Task: estimate the GGA-PBE result for FeCoPtNi (space group Pmmm, No. 47) (-1% uniaxial deformation along [010]) (remark: doubtful).
Answer: Fermi-surface average of vF 3.513 10⁵ m/s

Q: What does GGA-PBEsol give for Fe₂Co₃Pt₃ (space group P-4m2, No. 115) (-1.2% uniaxial deformation along [001])?
A: The total magnetic moment per atom is 1.49 Bohr magnetons per atom.

Q: What does GGA-PBE give for ordered Na₀.₅Li₀.₅NiO₂ (space group C2/m, No. 12) ((001) biaxial strain, ε = +1%)?
A: The computed energy gap is 0.00 eV.

Task: estimate the SevenNet-l3i5+D3(BJ) (machine-learned potential) result for KH₂PO₃Se (space group Cm, No. 8).
Answer: cell volume per atom 14.9 A^3/atom